First-principles data

tetragonal Ba2Pt3PdZn4 in P-4m2, #115 by OFR2 → N(E) within ~0.4 eV of E_F 0.339 states/eV per atom
monoclinic GeBiSbTe4 in P2, #3, neutral Sb-on-Ge antisite (6-fold site), 28-atom host supercell by GGA-PBEsol → N(E) within ~0.4 eV of E_F 0.287 states/eV per atom
(11-20)-oriented trigonal RhCo3Ni2 surface in P3m1, #156, slab thickness = 5.1 Å by r2SCAN meta-GGA → N(E) within ~0.2 eV of E_F 0.966 states/eV per atom, spin polarization near the Fermi level -63.72 %, max. atomic spin moment m_s 2.165 μ_B
tetragonal CrIr2Zn in P4/mmm, #123, neutral interstitial H atom, 32-atom cell, μ_i = μ_i(pure element) by GAM (remark: doubtful: it includes the strain energy of another functional's geometry) → defect formation enthalpy ΔH_f 0.45 eV
Sc3Ru2In3 in P31m, neutral Ru-on-Sc antisite, 24-atom cell, from the pure elements by HSE06 hybrid DFT (remark: doubtful: it includes the strain energy of another functional's geometry) → defect formation enthalpy ΔH_f 2.05 eV
Li2HgBr4 in P-42m, In substituting for Hg, 1 in 4 by HSE06 hybrid DFT → calculated largest energy gap near the Fermi level 2.303 eV, calculated E_LUMO − E_HOMO 0.602 eV, net spin magnetic moment per cell 0.999 μ_B, max. atomic spin moment m_s 0.351 μ_B
AuCu4Si in C2/m by MS-B86bl → N(E) within ~0.4 eV of E_F 0.335 states/eV per atom
monoclinic MgCdTeS in Cm, #8 by GGA-PBEsol → average electron effective mass 0.15 m_e
hexagonal Hf2GeSb in P63/mmc, #194, Bi-for-Ge substitution, 1 of 8 replaced by GGA-PBEsol → energy of substitution 1.51 eV
(11-20)-oriented hexagonal CaAuAs surface in P63mc, #186, slab thickness = 8.8 Å by HSE06 hybrid DFT → calculated lowest direct band-gap energy E_dir 1.147 eV
orthorhombic Y7Pt2Se2 in Imm2, #44 by MACE-MPA-0 (machine-learned potential) → volume per atom 25.7 A^3/atom
tetragonal In4PAs2Sb in I-42m, #121 by GGA-PBEsol → calculated E_LUMO − E_HOMO 0.000 eV